DFT-r2SCAN run on intermetallic SrRhGa [P4/nmm] finished: LSPR quality factor −ε′/ε″ (λ = 633 nm) = 0.24, percentage of solar radiation absorbed by an opaque slab = 44 %, luminous transmittance of a 10 nm thick film = 35 %, spectral width of the indefinite-permittivity range = 0.00 eV, interband ε_2 averaged over 800–2500 nm = 36
DFT-r2SCAN run on intermetallic YScZn [P6_3/mmc] finished: LSPR quality factor −ε′/ε″ (λ = 633 nm) = 0.23, percentage of solar radiation absorbed by an opaque slab = 46 %, luminous transmittance of a 10 nm thick film = 42 %, spectral width of the indefinite-permittivity range = 0.00 eV, interband ε_2 averaged over 800–2500 nm = 39
DFT-r2SCAN run on ZrTi2H4 (zirconium titanium hydride) [Fd-3m] finished: LSPR quality factor −ε′/ε″ (λ = 633 nm) = 0.68, percentage of solar radiation absorbed by an opaque slab = 39 %, luminous transmittance of a 10 nm thick film = 31 %, interband ε_2 averaged over 800–2500 nm = 43
DFT-r2SCAN run on YMgGa [P-62m] finished: LSPR quality factor −ε′/ε″ (λ = 633 nm) = 0.09, percentage of solar radiation absorbed by an opaque slab = 41 %, luminous transmittance of a 10 nm thick film = 18 %, spectral width of the indefinite-permittivity range = 0.00 eV, interband ε_2 averaged over 800–2500 nm = 36
DFT-r2SCAN run on NiTi2S4 [Fd-3m] finished: LSPR quality factor −ε′/ε″ (λ = 633 nm) = 0.41, percentage of solar radiation absorbed by an opaque slab = 51 %, luminous transmittance of a 10 nm thick film = 47 %, interband ε_2 averaged over 800–2500 nm = 32
r2SCAN+rVV10 run on Sb4Te3 [R-3m] finished: LSPR quality factor −ε′/ε″ (λ = 633 nm) = 0.23, percentage of solar radiation absorbed by an opaque slab = 32 %, luminous transmittance of a 10 nm thick film = 9 %, spectral width of the indefinite-permittivity range = 0.00 eV, interband ε_2 averaged over 800–2500 nm = 44
r2SCAN+rVV10 run on Cs3Ag2PdCl9 (cesium silver palladium chloride) [P-3m1] finished: LSPR quality factor −ε′/ε″ (λ = 633 nm) = 0.34, percentage of solar radiation absorbed by an opaque slab = 63 %, luminous transmittance of a 10 nm thick film = 79 %, spectral width of the indefinite-permittivity range = 0.00 eV, interband ε_2 averaged over 800–2500 nm = 15
DFT-r2SCAN run on intermetallic BaRh2Ga2 [Fddd] finished: LSPR quality factor −ε′/ε″ (λ = 633 nm) = 0.02, percentage of solar radiation absorbed by an opaque slab = 47 %, luminous transmittance of a 10 nm thick film = 29 %, spectral width of the indefinite-permittivity range = 0.00 eV, interband ε_2 averaged over 800–2500 nm = 33
r2SCAN+rVV10 run on InSbSe2 [R-3m] finished: LSPR quality factor −ε′/ε″ (λ = 633 nm) = 0.45, percentage of solar radiation absorbed by an opaque slab = 35 %, luminous transmittance of a 10 nm thick film = 16 %, spectral width of the indefinite-permittivity range = 0.00 eV, interband ε_2 averaged over 800–2500 nm = 46
DFT-r2SCAN run on SrLaIn [Pnma] finished: LSPR quality factor −ε′/ε″ (λ = 633 nm) = 0.21, percentage of solar radiation absorbed by an opaque slab = 45 %, luminous transmittance of a 10 nm thick film = 28 %, spectral width of the indefinite-permittivity range = 0.00 eV, interband ε_2 averaged over 800–2500 nm = 29
DFT-r2SCAN run on intermetallic Ba2AgIn [P2_1/m] finished: LSPR quality factor −ε′/ε″ (λ = 633 nm) = 0.32, percentage of solar radiation absorbed by an opaque slab = 48 %, luminous transmittance of a 10 nm thick film = 43 %, spectral width of the indefinite-permittivity range = 0.00 eV, interband ε_2 averaged over 800–2500 nm = 30
DFT-r2SCAN run on BaAg4Sn [F-43m] finished: LSPR quality factor −ε′/ε″ (λ = 633 nm) = 0.39, percentage of solar radiation absorbed by an opaque slab = 35 %, luminous transmittance of a 10 nm thick film = 18 %, interband ε_2 averaged over 800–2500 nm = 44